First-principles data

amorphous In-Ga oxide (In:Ga = 2:1), O atom (bonded to 2 In and 1 Ga; 3.25 Å from the defect) at an O vacancy (charge +2; the missing O was bonded to 3 In; nearest metals In at 2.3 Å, In at 2.6 Å, Ga at 2.9 Å, In at 3.3 Å and Ga at 3.4 Å) by r²SCAN (remark: not checked against measurements; a learned potential made the glass; without the cell's charged background, about 0.2 eV higher per unit of positive charge; with the core hole its sign may differ) -> initial-state ΔBE(O 1s) vs. the O mean in the defect-free film -0.39 eV, ΔEB(O 1s, initial state) with respect to the same site in the defect-free cell 0.02 eV
amorphous indium gallium zinc oxide with an atomic ratio of In:Ga:Zn = 5:1:6, O atom (bonded to 1 Ga and 3 Zn; 3.26 Å from the defect) at interstitial H (charge -1; as a hydroxyl; nearest metals Zn at 2.5 Å, Zn at 2.6 Å, Ga at 2.7 Å, In at 2.7 Å and In at 2.8 Å) by r²SCAN (remark: not checked against measurements; a learned potential made the glass; it may ionize in a larger cell; metals trap two of the electrons, and in HSE06 such forms are almost never as stable as charge +1; includes a lasting rearrangement of the glass; without the cell's charged background, about 0.2 eV higher per unit of positive charge; with the core hole its sign may differ) -> initial-state ΔBE(O 1s) vs. the O mean in the defect-free film 0.04 eV, ΔEB(O 1s, initial state) with respect to the same site in the defect-free cell -0.23 eV
amorphous gallium zinc oxide with an atomic Ga:Zn ratio of 1:2, O atom (bonded to 4 Zn; 3.89 Å from the defect) at an O vacancy holding one H (charge -1; as H on metal; the missing O was bonded to 1 Ga and 3 Zn; nearest metals Zn at 1.8 Å, Zn at 1.9 Å, Zn at 1.9 Å, Ga at 2.3 Å and Zn at 3.2 Å) by r²SCAN (remark: not checked against measurements; a learned potential made the glass; metals trap two of the electrons, and in HSE06 such forms are almost never as stable as charge +1; without the cell's charged background, about 0.2 eV higher per unit of positive charge; with the core hole its sign may differ) -> initial-state ΔBE(O 1s) vs. the O mean in the defect-free film -0.38 eV, ΔEB(O 1s, initial state) with respect to the same site in the defect-free cell -0.25 eV
amorphous indium gallium zinc oxide with an atomic ratio of In:Ga:Zn = 4:1:1, O atom (bonded to 2 In and 1 Ga; 3.80 Å from the defect) at an O vacancy holding two H (charge 0; as two H on metals; the missing O was bonded to 3 In; nearest metals In at 2.1 Å, In at 2.2 Å, In at 2.2 Å, In at 3.0 Å and In at 3.4 Å) by r²SCAN (remark: not checked against measurements; a learned potential made the glass; with the core hole its sign may differ) -> initial-state ΔBE(O 1s) vs. the O mean in the defect-free film -0.03 eV, ΔEB(O 1s, initial state) with respect to the same site in the defect-free cell 0.14 eV
amorphous In-Ga oxide (In:Ga = 3:1), O atom (bonded to 3 In; 2.96 Å from the defect) at an O vacancy with one H 3.6 Å away (charge -1; as H on metal; the missing O was bonded to 3 In and 1 Ga; the metals nearest to the vacant site are Ga at 1.3 Å, In at 1.7 Å, In at 2.6 Å, In at 2.6 Å and In at 3.7 Å) by r²SCAN (remark: not checked against measurements; a learned potential made the glass; metals trap two of the electrons, and in HSE06 such forms are almost never as stable as charge +1; without the cell's charged background, about 0.2 eV higher per unit of positive charge; with the core hole its sign may differ) -> initial-state ΔBE(O 1s) vs. the O mean in the defect-free film -0.01 eV, ΔEB(O 1s, initial state) with respect to the same site in the defect-free cell -0.08 eV
amorphous indium zinc oxide with an atomic In:Zn ratio of 1:1, O atom (bonded to 1 In and 2 Zn; 1.98 Å from the defect) at interstitial H (charge -1; as a hydroxyl; nearest metals Zn at 2.5 Å, In at 2.6 Å, In at 2.8 Å, Zn at 2.8 Å and In at 3.5 Å) by r²SCAN (remark: not checked against measurements; a learned potential made the glass; it may ionize in a larger cell; metals trap two of the electrons, and in HSE06 such forms are almost never as stable as charge +1; includes a lasting rearrangement of the glass; without the cell's charged background, about 0.2 eV higher per unit of positive charge; with the core hole its sign may differ) -> initial-state ΔBE(O 1s) vs. the O mean in the defect-free film -0.09 eV, ΔEB(O 1s, initial state) with respect to the same site in the defect-free cell 0.56 eV
amorphous indium zinc oxide with an atomic In:Zn ratio of 2:1, O atom (bonded to 3 In and 1 Zn; 2.80 Å from the defect) at an O vacancy (charge +2; the missing O was bonded to 3 In; nearest metals In at 2.0 Å, In at 2.5 Å, In at 3.4 Å, In at 3.5 Å and In at 3.7 Å) by r²SCAN (remark: not checked against measurements; a learned potential made the glass; without the cell's charged background, about 0.2 eV higher per unit of positive charge; with the core hole its sign may differ) -> initial-state ΔBE(O 1s) vs. the O mean in the defect-free film 0.01 eV, ΔEB(O 1s, initial state) with respect to the same site in the defect-free cell 0.12 eV
amorphous Ga-Zn oxide (Ga:Zn = 2:1), O atom (bonded to 2 Ga and 1 Zn; 3.06 Å from the defect) at interstitial H (charge -1; as a hydroxyl; nearest metals Ga at 2.5 Å, Zn at 2.6 Å, Ga at 2.7 Å, Zn at 2.7 Å and Zn at 2.9 Å) by r²SCAN (remark: not checked against measurements; a learned potential made the glass; metals trap two of the electrons; includes a lasting rearrangement of the glass; without the cell's charged background, about 0.2 eV higher per unit of positive charge; with the core hole its sign may differ) -> initial-state ΔBE(O 1s) vs. the O mean in the defect-free film -0.73 eV, ΔEB(O 1s, initial state) with respect to the same site in the defect-free cell -0.24 eV